First-principles data

| Crystal | Space group | Case | Theory | Remark | Result |
|---|---|---|---|---|---|
| gaseous CrOF2 | - | name: difluorooxochromium | ωB97X-D3(BJ) | - | harmonic wavenumber (mode 1 of 6 in ascending order) 178 cm-1; harmonic wavenumber (mode 2 of 6 in ascending order) 189 cm-1; harmonic wavenumber (mode 3 of 6 in ascending order) 258 cm-1; harmonic wavenumber (mode 4 of 6 in ascending order) 692 cm-1; harmonic wavenumber (mode 5 of 6 in ascending order) 757 cm-1; harmonic wavenumber (mode 6 of 6 in ascending order) 1140 cm-1 |
| (202̄1) twin boundary of WC-structured TaN | - | - | r2SCAN | a lower structure may exist | radius of the largest interstitial hole, to the nearest nucleus 2.23 Å |
| otherwise H-terminated Si(110) | - | reaction SiHCl3(g) → SiCl3* + H* (dissociative adsorption) at two top atoms that surface each other across a trough (bare Si and bare Si), surface supercell of 1.25 nm² | r²SCAN+rVV10 | - | zero-point correction to the activation barrier (from the adsorbed state) -0.08 eV; zero-point correction to the transition-state energy (relative to the separated reactants) -0.08 eV; zero-point correction to the adsorption energy before reaction 0.00 eV; zero-point correction to the reaction energy (from the separated reactants to the product) 0.02 eV |
| perovskite SrHfO3 | - | stress-free, space group Pnma, pseudocubic axes a ≤ b ≤ c, single domain at 0 K and fixed strain | PBEsol | not checked against measurements | permittivity between fields of ±1 MV/cm (along a) 31.4; polarization induced by 1 MV/cm (along a) 2.69 μC/cm²; energy density stored at 1 MV/cm (along a) 1.34 J/cm³ |
| ligand redistribution Ir(CH₂CHCH₂)(CO)₃(g) + Si₂H₆(g) → IrH(CO)₃(g) + CH₂CHCH₂SiH₂SiH₃(g) | - | - | PW6B95-D3(BJ)//ωB97X-D3(BJ) | not checked against measurements; part of the path wasn't followed, so the barrier may be higher; one step's saddle wasn't found in DFT | transition-state enthalpy at 298 K (relative to the separated reactants, singlet path, step 2 of 2) 89.3 kJ/mol |
| bare W(110) | - | reaction HfCl4 → HfCl3* + Cl* at a full inhibitor layer of 1,2-ethanedithiol (bound by ethanedithiol → C2H4* + 2 S* + H2; 2.0 per nm²), 1.48 nm² cell | rev-vdW-DF2//r²SCAN+rVV10 | not checked against measurements; an unconfirmed saddle; the inhibitors move aside, over an unknown barrier | transition-state energy (relative to the separated reactants) -0.77 eV; activation barrier (from the adsorbed state) 0.15 eV; shift of the transition-state energy by the inhibitor (inhibited less uninhibited surface, each at its best site) 1.85 eV |
| polar orthorhombic (Pca21) Hf₀.₅Zr₀.₅O₂ with Ce on 6.25% of the cation sites | - | (111) film, +2% biaxial strain, Hf₁₅Zr₁₅Ce₂O₆₄ SQS cell, homogeneous polarization switching with polar and spacer layers interchanged | PBEsol | not checked against measurements | energy of the reversed state relative to the start, with the dopants left in place 0.3 meV per formula unit; spontaneous polarization (half the charge switched along c) 46.9 μC/cm² |
| MoO₂Cl(ads) on β-Mo₂N(001) (Mo/N-term.) | - | - | rev-vdW-DF2 | - | zero-point energy change on adsorption 0.05 eV; net Bader charge on the adsorbate -1.13 e; work function change on adsorption (one adsorbate per 1.08 nm²) 0.27 eV; highest harmonic wavenumber of the adsorbate 722 cm-1 |
| chlorine interstitial (Cl_i) in amorphous In-Zn oxide with In:Zn = 5:1 | - | EF = E_CBM, with respect to ½Cl₂, site geometry at charge -1: chloride ion, d(Cl–In) = 2.64 and 2.92 Å | HISS | a learned potential made the glass; not checked against measurements; one site in one model | formation energy (charge -1) -0.30 eV |
| RhSi | Pnma | r2SCAN structure, axes b < a < c | r²SCAN+SOC + Boltzmann transport with a constant mean free path | not checked against measurements | transverse orbital magnetoresistance Δρ/ρ (averaged over three axes, with field times mean free path at 100 T nm) 3.1 %; transverse orbital magnetoresistance Δρ/ρ (averaged over three axes, with field times mean free path at 1000 T nm) 75 %; longitudinal orbital magnetoresistance Δρ/ρ (averaged over three axes, with field times mean free path at 100 T nm) 1.3 %; longitudinal orbital magnetoresistance Δρ/ρ (averaged over three axes, with field times mean free path at 1000 T nm) 29 % |
| NiCl₂(101̄4) facet | - | reaction Ni(dmae)* + Cl* + Hdmae(g) → Ni(dmae)2* + HCl(g) (dmae = 2-dimethylaminoethoxide) at a top Ni atom (originally bonded to 5 Cl), cell area 1.44 nm² | ωB97M-V//r²SCAN+rVV10 | not checked against measurements | reaction energy of the ligand's uptake -0.45 eV |
| β-Si₃N₄ (0001) with surface densities of 6.0 nm⁻² for NH₂ and 6.0 nm⁻² for NH | - | surface N atom (bonded to H and Si, and to Ta of the adsorbate; donating an H bond to N; 0.1 Å above the adsorbate-free surface's top heavy atom) beside the adsorbed product of the step N-Ta(NMe2)4* + NH3 → N-Ta(NH2)(NMe2)3* + HNMe2 (earlier: Ta(NMe2)5 binds at N-H and loses NMe2 as HNMe2), at a coverage of 0.67/nm² | r²SCAN on r²SCAN+rVV10 geometries | the product may have lower forms | Bader charge of N (ground state) -1.75 e; Bader charge of N (with the core hole, counting its charge) -1.46 e |
| gas-phase electron-impact dissociative ionization BrCN + e⁻ → Br⁺ + CN + 2e⁻ | - | parent molecule: cyanogen bromide | B2GP-PLYP-D3(BJ)//ωB97X-D3(BJ) | this method's mean absolute error is over its lab check's limit | thermochemical threshold energy at 0 K 15.56 eV |
| α-quartz SiO₂ | - | interstitial beryllium diffusion, path: the lowest for long-range travel along one line, charge +2 | r2SCAN | not checked against measurements | migration barrier at a hydrostatic volume change of -1.5% 0.494 eV; migration barrier at a hydrostatic volume change of +1.5% 0.511 eV; migration barrier at -2% biaxial strain in the (001) plane 0.498 eV; migration barrier at +2% biaxial strain in the (001) plane 0.521 eV; migration barrier at -1% strain under uniaxial stress along [100] in the most favourable orientation 0.502 eV; migration barrier at +1% strain under uniaxial stress along [100] in the most favourable orientation 0.497 eV |
| rutile GeO2 | P42/mnm | Al on Ge's site, charge 0, spin 1/2, about Cs symmetry, nucleus: Ge with 6 O at 1.83 to 2.02 Å, 2.02 Å from the atom with the most spin | r²SCAN on HSE06 geometries | the isotropic part lacks core polarization | isotropic ⁷³Ge hyperfine coupling a 5.58 MHz; axial ⁷³Ge hyperfine coupling b (A∥ = a + 2b) 0.17 MHz |
| ligand exchange [TiO(OH)₄]²⁻ + C₂H₄O₃ → [TiO(C₂H₂O₃)(OH)₂]²⁻ + 2 H₂O in water | - | ligand, in any protonation state: glycolate | r²SCAN-D4/SMD//B3LYP-D4 with 12 explicit outer waters | not checked against measurements, and ωB97M-V/SMD's mean absolute error on binding constants is 1.8 log units | log10 of the equilibrium constant at 25 °C 11.1 |
| bare TiN(100) slab | - | reaction RuCp2 → C10H9Ru* + H* (by C-H scission, with the H going to the surface's N; RuCp2 = bis(cyclopentadienyl)ruthenium) at a full inhibitor layer of trimethoxy(propyl)silane (bound by Si(nPr)(OMe)3 → SiC5H13O2* + CH3O*; 1.7 per nm²), less one molecule per cell,, lateral cell area 1.78 nm², under 10 Pa of gas | transition-state theory on r²SCAN+rVV10 | not checked against measurements; with estimated vibrations | log10 of the prefactor of the reaction from the adsorbed state in s⁻¹ (250 °C) 12.8; log10 of the rate constant of the reaction from the adsorbed state in s⁻¹ (250 °C) 4.0 |
| α-PbO2-type TiO2 with 1 Ta for Ti and 1 N for O in 8 formula units | - | lowest arrangement found, stress-free | r²SCAN+rVV10 | this method missed its lab check; these methods wrongly put other TiO2 phases below rutile; the α-PbO2-type cell's phonons weren't tested | energy relative to the rutile phase -24.4 meV per formula unit |
| bilayer of α-In2Se3-type In2S3 (fourfold side down) on α-In2Se3-type In2S3 (fourfold side up) sliding from AcBbA BaAcB to AcBbA CbBaC stacking | - | stacking listed bottom to top, anions in uppercase | rev-vdW-DF2 | not checked against measurements; a layer's own planes slip at some shifts, so it may keep its form only by symmetry; sensitive to the choice of valence shells | interlayer binding energy (in AcBbA CbBaC stacking) 15.73 meV/Å²; peak interlayer shear stress (out of AcBbA CbBaC stacking) 355 MPa |
| In/Mo co-substituted rutile TiO₂ (2 In and 1 Mo per 8 f.u., each replacing one Ti) | - | lowest-energy configuration found, relaxed at zero stress, space group Imm2, ideal rutile axes a ≤ b, single domain, clamped, 0 K | r²SCAN+rVV10 with PBEsol's Born charges and ε∞ | this method missed its lab check; the cell is polar, so this may be a frozen ferroelectric's response; undoped rutile TiO2 comes out much too soft | mean static permittivity 55.5; static permittivity along a 60.1; static permittivity along b 60.1; static permittivity along c 46.4 |
| a-In-Ga-Zn-O (In:Ga:Zn = 1:3:2) containing an H_i defect | - | simulation cell of 168 atoms, sample ID 5 | r²SCAN + transition-state theory | a learned potential made the glass; the activation energy is too high, to judge by measurements | log10 of the defect's diffusivity in cm²/s (charge +1, at 100 °C) -20.5; log10 of the defect's diffusivity in cm²/s (charge +1, at 200 °C) -16.4; log10 of the defect's diffusivity in cm²/s (charge +1, at 300 °C) -13.8; log10 of the defect's diffusivity in cm²/s (charge +1, at 400 °C) -12.0 |
| one F atom filling a single Pt vacancy 4.0 Å beneath the Si-terminated (011) facet of PtSi | - | b < a < c setting, F relaxes off-site | RPBE on rescaled rev-vdW-DF2 geometries | the same calculation in rev-vdW-DF2 missed its lab check on pure metals | substitution energy (F taken from gaseous HF minus ½ H2, Pt returned to solid Pt) 2.56 eV |
| As substituting for Si at the (113) twin boundary in C54 TiSi2 | - | substituting on the most open Si site, one solute atom per 0.72 nm², with a the shortest axis and c the longest | r2SCAN | not checked against measurements | segregation energy from a substitutional site in bulk TiSi2 (negative if bound) -0.20 eV |
| lutetium-doped wurtzite Al₀.₆₇Sc₀.₃₃N (16.7% of cation sites) | - | σ = 0, monodomain, single SQS configuration, Al₂₄Sc₁₆Lu₈N₄₈ | PBEsol | the same calculation in r2SCAN+rVV10 missed its lab check | piezoelectric constant d33 86.4 pm/V; piezoelectric constant d31 -30.0 pm/V; piezoelectric constant d15 -1.7 pm/V; piezoelectric constant d33,f of a clamped film (along c) 26.17 pm/V |
| gaseous HfF | - | name: hafnium monofluoride | B2GP-PLYP-D3(BJ)//ωB97X-D3(BJ) | not checked against measurements | vertical ionization energy 7.23 eV; adiabatic ionization energy 7.15 eV; vertical electron affinity 0.04 eV |
| In-Ga-Zn oxide (amorphous, 3:1:2 metal atomic ratio) | - | In atom (neighbours O at 2.15, 2.16, 2.20, 2.26 and 2.27 Å; H at 1.78 Å; nearest metal Ga at 3.13 Å; 1.78 Å from the defect) at interstitial H (charge -1; as H on metal; nearest metals In at 1.8 Å, Zn at 1.8 Å, In at 2.8 Å, Zn at 2.8 Å and Zn at 3.0 Å) | r2SCAN | such values missed their lab check, which had only other elements; a learned potential made the glass; usually not the lowest form at this charge; includes a lasting rearrangement of the glass | quadrupole coupling C_Q of ¹¹⁵In -267 MHz; field-gradient asymmetry η 0.47 |
| neutral aqueous hydrolysis of GeH₃–SnH₃ (a cluster mimicking GeSn) at the Ge–Sn bond | - | 3 additional explicit water molecules, pure water, direct pathway without an adduct | ωB97M-V/SMD//B3LYP-D4 | this method missed its lab check | gas-phase electronic part of the Gibbs energy barrier at 25 °C 137.7 kJ/mol; continuum solvation part of the Gibbs energy barrier at 25 °C -18.3 kJ/mol; zero-point part of the Gibbs energy barrier at 25 °C -13.4 kJ/mol; thermal enthalpy part of the Gibbs energy barrier at 25 °C 2.4 kJ/mol; entropic (-TΔS) part of the Gibbs energy barrier at 25 °C 32.2 kJ/mol |
| amorphous InGaZnO4 (cooled at 270 K/ps) | - | Ga atom (with a share of the trapped electrons; neighbours O at 1.86, 1.95 and 1.98 Å; nearest metal Ga at 2.45 Å; 1.48 Å from the defect) at an O vacancy (charge 0; the missing O was bonded to 1 In and 2 Ga; nearest metals Ga at 1.4 Å, Ga at 1.5 Å, In at 2.3 Å, In at 3.3 Å and In at 3.7 Å) | r2SCAN | such values missed their lab check; a learned potential made the glass; includes a lasting rearrangement of the glass | quadrupole coupling C_Q of ⁷¹Ga -33.8 MHz; field-gradient asymmetry η 0.10 |
| Hf1 O2 | Pca2₁ | interstitial chromium diffusion, path: the lowest for long-range travel along one line, charge +3 | PBEsol | not checked against measurements | migration barrier 3.03 eV; migration volume (positive if pressure raises the barrier) -3.2 Å³ |
| clean Co(0001) | - | surface Co atom (bonded to H and 9 Co; level with the adsorbate-free surface's top heavy atom; one of 2 alike) beside reacted SiH4 (split into SiH3 (on Co) and H (on Co)), at a coverage of 1.19/nm² | r²SCAN ΔSCF on r²SCAN+rVV10 geometries | its lab check passed, but had no case like this; its calibration, in a metal, may not carry over; other products may be lower; about the mean of a spin-split line | core-level Co 2p3/2 binding energy (from the Fermi level, calibrated to one measured line) 778.38 eV |
| solid Ga2(C6H14N3)2(Et)4 | - | molecular crystal, sp. gr. P1̄, Z(primitive) = 1 | rev-vdW-DF2 | - | density 1.361 g/cm³ |
| amorphous In-Ga oxide (In:Ga = 1:1) | - | Ga atom (bonded to 4 O; 3.76 Å from the defect) at interstitial H (charge +1; as a hydroxyl; nearest metals Ga at 2.4 Å, In at 2.7 Å, In at 2.8 Å, Ga at 3.1 Å and Ga at 3.3 Å) | HSE06 on r²SCAN geometries | such values missed their lab check; a learned potential made the glass | quadrupole coupling C_Q of ⁷¹Ga 8.5 MHz |